| crystal | space group | case | method | remark | result |
|---|---|---|---|---|---|
| Al5As3Sb2 | No. 44 | (010) surface, 10.4 Å thick film | DFT (PBEsol) | - | E_vac − E_CBM 4.62 eV |
| AuNiSb | F-43m | (110) surface, 4.2 Å film | MS-B86bl | doubtful: it includes the strain energy of another functional's geometry | surface energy γ 0.94 J/m² |
| MnFe6CoB4 | Cmm2 | - | r²SCAN+rVV10 | - | DOS within ~0.4 eV of EF 0.469 states/eV per atom; near-EF spin polarization -34.62 %; largest single-site spin moment (m_max) 2.824 Bohr magnetons |
| double perovskite Ba2YSbO6 | No. 225 | lanthanum atom occupying an yttrium lattice site, site fraction 1/4 | PET-OMat-S+D3(BJ) (machine-learned potential) | - | ΔE_sub 1.04 eV |
| W5Mo7 | No. 10 | neutral molybdenum-site vacancy (site 3 of 4), 24-atom simulation cell | r2SCAN meta-GGA | - | mean radial displacement of the defect's first coordination shell (positive outward) -0.017 Å; maximum host-atom displacement 0.031 Å |
| Au8Ga2Sb | No. 12 | (110) surface, 11.2 Å thick film | DFT (PBEsol) | doubtful | DOS within ~0.2 eV of EF 0.312 states/eV per atom |
| RhNi3Al4 | No. 123 | - | PET-OMat-S (machine-learned potential) | without LO-TO splitting | maximum zone-center phonon frequency (no LO-TO splitting) 374 cm^-1 |
| MgZn7O8 | No. 160 | neutral oxygen-site vacancy (site 2 of 8), pure-element reservoirs, 48-atom supercell | r²SCAN+rVV10 | doubtful: it includes the strain energy of another functional's geometry | ΔEf 4.32 eV |
| TiTaW | P3m1 | (11-20) surface, 4.5 Å film | r2SCAN meta-GGA | - | surface energy γ 2.62 J/m² |
| LiAg3Cl4 | No. 121 | (100) surface, 14.5 Å thick film | HISS+SOC | - | E_vac − E_VBM 8.69 eV |
| VMoNbS6 | No. 8 | nanosheet, thickness of 2 layers | r²SCAN+D3(BJ) | - | DOS within ~0.2 eV of EF 0.356 states/eV per atom |
| Y2CoAl4Ge2 | I4/mmm | (001) surface, 9.7 Å film | r2SCAN meta-GGA | - | electron work function 2.57 eV |
| Ta3Nb2C2N3 | No. 156 | hafnium atom occupying a tantalum lattice site (site 1 of 3), site fraction 1/12 | r2SCAN meta-GGA | - | a-axis length 2.993 Å; lattice constant c 14.34 Å; avg. dopant–NN distance (6 neighbors) 2.284 Å; relative change in mean atomic volume 0.562 % |
| Rh2Ni2AsP | No. 99 | platinum atom occupying a rhodium lattice site (next to 1 P), site fraction 1/8 | rVV10 | - | ΔE_sub 0.74 eV |
| NiBiSe | P213 | - | HISS | - | calculated VBM–CBM gap 0.00 eV |
| Mg4PdAg2Sn | No. 166 | neutral silver-site vacancy, pure-element reservoirs, 32-atom supercell | DFT (PBEsol) | - | ΔEf 0.47 eV |
| TiTa2Te4 | No. 12 | - | DFT (PBEsol) | - | minimum nearest-neighbour distance 2.720 Å |
| RuCo3Cu | No. 160 | (11-20) surface, 7.6 Å thick film | r2SCAN meta-GGA | doubtful: it includes the strain energy of another functional's geometry | surface energy γ 2.30 J/m² |
| SbSeO | - | tellurium atom occupying an antimony lattice site in a sheet, site fraction 1/10 | r2SCAN meta-GGA | doubtful: it includes the strain energy of another functional's geometry | ΔE_sub 1.72 eV |
| PdGeBi | No. 12 | (100) surface, 8.8 Å thick film | r2SCAN meta-GGA | - | electron work function 4.33 eV |
| Sc3TiIr4 | No. 123 | (110) surface, 6.6 Å thick film | r²SCAN+SOC | doubtful: it includes the strain energy of another functional's geometry | surface energy γ 2.05 J/m² |
| ZrPtSe2Te2 | No. 164 | vanadium atom occupying a platinum lattice site, site fraction 1/4 | HSE03 | - | total spin moment ms of the cell 1.183 Bohr magnetons; largest single-site spin moment (m_max) 1.749 Bohr magnetons |
| BiSbSeTe2 | - | Br substituting for Te (next to 3 Bi) in a sheet, 7.14% Br | DFT (PBEsol) | doubtful | electron work function 4.05 eV |
| CdPo | No. 216 | (110) surface, 9.5 Å thick film | DFT-LDA | doubtful: it includes the strain energy of another functional's geometry | surface energy γ 0.28 J/m² |